DFT results

Crystal  Symmetry  System  Method  Remark  Result
gas-phase negative ion formation via e⁻ + Si(CF<sub>3</sub>)F → Si(CF<sub>3</sub>)⁻ + F  -  -  r2SCAN-D4//ωB97X-D3(BJ)  not checked against measurements  thermochemical threshold at 0 K 4.10 eV
Mo  Im-3m  Ar trapped at a vacancy  r2SCAN+rVV10 on rescaled r2SCAN geometries  not checked against measurements  base-10 logarithm of the number of vacancies per host atom needed to bind half of the argon atoms at 100 °C -104.2; base-10 logarithm of the number of vacancies per host atom needed to bind half of the argon atoms at 400 °C -57.9; base-10 logarithm of the number of vacancies per host atom needed to bind half of the argon atoms at 800 °C -36.5
vapor-phase elimination of atomic F from TiOF<sub>2</sub> to give TiOF  -  -  CCSD(T)//ωB97X-D3(BJ)  not checked against measurements; some of this molecule's thresholds have a large triples correction  D_0 6.56 eV
polar orthorhombic HfO<sub>2</sub> (space group 29) with cation-site Sr at 6.25% and compensating O vacancies on 3.12% of the O sublattice  -  (001) layer biaxially strained by 0%, one Hf<sub>30</sub>Sr<sub>2</sub>O<sub>62</sub> quasirandom cell, no configurational averaging  PBEsol  not checked against measurements  calculated bandgap (counting any defect levels) 3.6 eV
gas-phase dissociation InMeEt⁺ → InEt⁺ + CH3  -  -  ωB97M-V//ωB97X-D3(BJ)  not checked against measurements  fragmentation energy at 0 K 2.39 eV
B4 zinc(II) oxide  -  pair made of a Zn vacancy and a Sn-for-Zn substitution, charge +1, spin 1/2, about C1 symmetry, nucleus: O with 4 Zn at 1.96 to 1.99 Å, 3.0 Å from the atom with the most spin  HSE06  -  ¹⁷O principal hyperfine coupling constant (smallest in magnitude) 1.50 MHz; intermediate-magnitude principal value of the ¹⁷O hyperfine tensor 1.57 MHz; principal component of A(¹⁷O) with the largest absolute value -17.1 MHz; A<sub>iso</sub>^core(¹⁷O) 5.19 MHz
SiH<sub>3</sub>(NiPr<sub>2</sub>)/freestanding 1L-MoS<sub>2</sub> with V_S in the top S plane at a concentration of 1 per 16 sites of that plane  -  molecular adsorbate, areal density 0.72 nm⁻²  r2SCAN+rVV10  not checked against measurements  adsorption energy (negative if bound) -0.54 eV
gaseous N,N'-diisopropylacetamidine (HiPr-amd)  -  C atom (bonded to H, N and 2 C; C-N 1.45 Å, C-C 1.52 to 1.53 Å), free gas-phase molecule  r2SCAN on r2SCAN+rVV10 geometries  -  Q<sub>Bader</sub> of C (ground state) 0.44 e; final-state Bader charge of C, including the core-hole charge -0.71 e
gas-phase dissociation Si(nPr)⁺ → Si⁺ + nPr  -  -  ωB97M-V//ωB97X-D3(BJ)  not checked against measurements  fragmentation energy at 0 K 4.32 eV
isolated system of one neutral silver atom and one neutral thallium atom  -  lowest-lying state found, unrestricted orbitals  scalar-relativistic CCSD(T)  unlike r2SCAN's  N↑ − N↓ at 1.6 Å separation 0.00
V_O close to the interface in SiO<sub>2</sub>/Si(001) model 3  -  2-coordinated site (all Si) in amorphous SiO<sub>2</sub>, 5.6 Å away from interface 1  HSE06  one site in one model; a metastable level; not converged with the cell's size; this method missed its lab check; includes rebonding  configuration-coordinate difference ΔQ between the +2 and +1 charge states 11.7 amu^½ Å
amorphous form of InGaZnO<sub>4</sub>  -  Zn atom (bonded to 4 O; to 5 O without the defect; 2.85 Å from the defect) at interstitial H (charge -1; as a hydroxyl; nearest metals In at 2.4 Å, Zn at 2.5 Å, Ga at 2.6 Å, Zn at 2.9 Å and In at 3.0 Å)  HSE06 on r2SCAN geometries  such values missed their lab check; a learned potential made the glass; the structure isn't a minimum in HSE06; it may ionize in a larger cell; metals trap two of the electrons, and in HSE06 such forms are almost never as stable as charge +1  ⁶⁷Zn quadrupolar coupling constant C_Q 20.6 MHz
tetragonal (P42/nmc) Hf0.5Zr0.5O2 with Sn on 12.5% of the cation sites  -  stress-free, one quasi-random Hf14Zr14Sn4O64 cell  r2SCAN+rVV10  not checked against measurements  ⟨ε<sub>∞</sub>⟩ 4.83
gas-phase dissociation Ga(OMe)2⁺ → Ga(OMe) + OCH3⁺ (rearranged)  -  -  ωB97M-V//ωB97X-D3(BJ)  not checked against measurements  fragmentation energy at 0 K 1.17 eV
first intermediate in the aqueous cleavage of the Si-C bond of Si(CH2SiH3)2(OH)-CH2SiH3 (a cluster model of SiC or SiCO) by HF  -  3 further explicit waters, etchant at 1 mol/L, dissociative path; at this point: with the bond whole  B3LYP-D4/C-PCM  -  r(Si–C_leaving) 2.484 Å
wurtzite GaN doped with 33.3% Yb on the cation sites  -  zero external stress, single Ga<sub>32</sub>Yb<sub>16</sub>N<sub>48</sub> SQS cell, concerted ferroelectric switching via layered hexagonal geometry  LDA  not checked against measurements  ΔE<sub>sw</sub> (switching barrier) 223.4 meV per formula unit; energy difference between the reversed and initial states at fixed dopant positions 1.3 meV per formula unit; c-axis spontaneous polarization, half the polarization change on switching 111.6 μC/cm²
β-Si3N4(0001) with 6.0 Si-H and 6.0 NH per nm²  -  reaction Si-H* + aniline → Si-NHPh* + H2, 1.50 nm² cell  HSE06-D3(BJ)//r2SCAN+rVV10  not checked against measurements  energy change of reaction from isolated reactants to adsorbed products -0.79 eV; overall energy change of reaction from isolated reactants to isolated products -0.67 eV; product desorption energy 0.11 eV
the gas-phase dissociative electron attachment e⁻ + Ta(O)H → TaH⁻ + O  -  -  CCSD(T)//ωB97X-D3(BJ)  not checked against measurements; a ground state's spin is unsure  thermochemical threshold at 0 K 7.20 eV
bare Ge(100) with asymmetric dimers in a p(2×2) arrangement  -  reaction Hf(NMe2)4 → Hf(NMe2)3* + NMe2* (dissociative adsorption), slab model with a 1.28 nm² lateral cell  RPBE//r2SCAN+rVV10  r2SCAN+rVV10 missed its lab check on barriers  activation energy from the adsorbed state 0.53 eV; transition state energy with respect to the isolated reactants 0.51 eV; E<sub>a</sub>,rev 0.15 eV
the reaction Al(acac)I* → AlI* + acac* on Al/Ir-terminated IrAl(110)  -  acac: acetylacetonate  rev-vdW-DF2  DFT didn't follow the whole path  d(Al–O) at the transition state for the bond being cleaved 2.71 Å; magnitude of the imaginary frequency at the transition state in the rigid-slab approximation 137 cm⁻¹; net Bader charge on the adsorbate in the activated complex -0.20 e; zero-point energy contribution to the forward activation barrier -0.05 eV
amorphous indium gallium zinc oxide with an atomic ratio of In:Ga:Zn = 5:1:3  -  In atom (with a share of the trapped electrons; neighbours O at 2.06, 2.17, 2.30 and 2.39 Å; nearest metal In at 2.92 Å; 1.68 Å from the defect) at an O vacancy (charge 0; the missing O was bonded to 3 In and 1 Zn; nearest metals In at 1.7 Å, In at 1.8 Å, In at 2.7 Å, Zn at 2.7 Å and In at 3.6 Å)  LAK ΔSCF on r2SCAN geometries  not checked against measurements; a learned potential made the glass  core-electron binding energy shift ΔCEBE of In 3d from the In mean in the defect-free film 0.00 eV
oxygen vacancy in 1:2:1 amorphous In-Ga-Zn oxide (In:Ga:Zn cation ratio)  -  171-atom model no. 7, E<sub>F</sub> = E<sub>CBM</sub>, chemical potential from ½O<sub>2</sub>  r2SCAN  a learned potential made the glass; not checked against measurements  defect formation energy at the lowest-energy site, q = +2 2.15 eV; defect formation energy at the lowest-energy site, q = 0 2.93 eV
rutile TiO2 with 1 In for Ti and 1 P for Ti in 8 formula units  -  lowest arrangement found, stress-free, space group Cm, the ideal rutile cell's axes a ≤ b  PBEsol on r2SCAN+rVV10 geometries  not checked against measurements  average Born effective charge of Ti along the a axis 5.44 e; avg. Ti Born effective charge (BEC, bb component) 5.44 e; ⟨Z*<sub>cc</sub>⟩ of Ti 7.10 e; average Born effective charge of P along the a axis 5.12 e; avg. P Born effective charge (BEC, bb component) 5.12 e; ⟨Z*<sub>cc</sub>⟩ of P 5.45 e
amorphous indium gallium zinc oxide with an atomic ratio of In:Ga:Zn = 2:2:1  -  O atom (bonded to 1 In, 1 Ga and 2 Zn; 3.77 Å from the defect) at interstitial H (charge +1; as a hydroxyl; nearest metals Zn at 2.4 Å, Zn at 2.6 Å, In at 2.7 Å, In at 2.7 Å and In at 2.8 Å)  HSE06 on r2SCAN geometries  such values missed their lab check; a learned potential made the glass  ¹⁷O quadrupolar coupling constant C_Q 2.65 MHz
aqueous cleavage of the Si-N bond of Si(OH)3-NH2 (a cluster model of silicon nitride) by water (helped by acetic acid)  -  associative attack at 1 molar etchant, with 3 more water molecules included explicitly  ωB97M-V/SMD//B3LYP-D4  this method missed its lab check; ωB97M-V's Si-N barriers are far below those from measured etch rates  gas-phase electronic contribution to the activation free energy at 25 °C -19.0 kJ/mol; continuum solvation contribution to ΔG‡ at 25 °C -30.5 kJ/mol; ZPE contribution to ΔG‡ at 25 °C 15.0 kJ/mol; thermal enthalpy contribution to the Gibbs free energy of activation at 25 °C -2.5 kJ/mol; −TΔS contribution to ΔG‡ at 25 °C 54.6 kJ/mol
gas-phase dissociation SnMeBr⁻ → SnBr⁻ + CH3  -  -  ωB97M-V//ωB97X-D3(BJ)  not checked against measurements  fragmentation energy at 0 K 2.23 eV
decomposition of SiH<sub>2</sub>I* into SiHI* and H* over Si/Ti-terminated TiSi<sub>2</sub>(131) in the C54 phase (lattice constants ordered a < b < c)  -  -  rev-vdW-DF2  not checked against measurements  reaction energy with each species adsorbed separately -0.20 eV
tetragonal (P42/nmc) Hf<sub>0.5</sub>Zr<sub>0.5</sub>O<sub>2</sub>:Ni with Ni at a cation-site fraction of 9.38% and compensating V_O at an O-site fraction of 4.69%  -  fully relaxed Zr<sub>15</sub>Hf<sub>14</sub>Ni<sub>3</sub>O<sub>61</sub> supercell, one special quasi-random structure  PBEsol  not checked against measurements; the tetragonal cell is distorted, and is tetragonal only on average  short lattice constant of the pseudocubic cell 5.044 Å; middle pseudocubic lattice parameter 5.047 Å; maximum pseudocubic lattice parameter 5.114 Å
Mg-Ti co-doped wurtzite AlN with 8.33% Mg and 8.33% Ti on the cation sites  -  (0001) layer biaxially strained by +2%, one Al<sub>40</sub>Mg<sub>4</sub>Ti<sub>4</sub>N<sub>48</sub> quasirandom cell, no configurational averaging  r2SCAN  the same calculation in r2SCAN+rVV10 missed its lab check  electromechanical coupling factor kt² 16.7 %
wurtzite GaN with substitutional Be on 6.25% of cations, charge-compensated by N vacancies on 2.08% of the N sublattice  -  fully relaxed Ga<sub>45</sub>Be<sub>3</sub>N<sub>47</sub> supercell, one special quasi-random structure  HSE06  this method missed its lab check  calculated bandgap (counting any defect levels) 2.3 eV
three-coordinated Ge defect (2 × Ge, 1 × O neighbors) near the interface of Ge(001) with Al<sub>2</sub>O<sub>3</sub>  -  0.3 Å into the Ge from interface 2, the lower (001) face of Ge against Al2O3, total charge +1, reaction: Ge-H → bare Ge + H in a nearby bond  r2SCAN  one path at one site in one model; a route with other bond changes is lower; a carrier stays in the bands, so the reacting atoms have another charge; only H's modes are counted; not checked against measurements  zero-point energy correction to the forward activation energy, with hydrogen -0.078 eV; change in forward barrier height due to zero-point energy, deuterated -0.056 eV; ZPVE correction to the reverse reaction barrier with H -0.054 eV; ΔE<sub>ZPE</sub>,rev (D) -0.038 eV; ZPE(final state) − ZPE(initial state), H isotope -0.024 eV; zero-point energy correction to the reaction energy, with deuterium -0.017 eV
Ir (iridium)  Fm-3m, no. 225  freestanding 0.67-nm-thick (111)-oriented thin film, thickness: 3 atomic layers, top-side adsorbate: ordered Cl at 7.8 atoms/nm², temperature: 300 K, transport direction: [10-1]  r2SCAN  not checked against measurements; the adsorbed atoms are so close that they probably repel and overlap  Sharvin conductance per unit width 13.0 G₀/nm; ballistic conductance per unit area 1.51 ×10¹⁵ S/m²; conductance per unit cross section relative to bulk in the ballistic limit 0.754; conductivity relative to bulk at the same constant relaxation time 0.534; ballistic conductance normalized to the clean-film value in the same crystallographic direction 0.720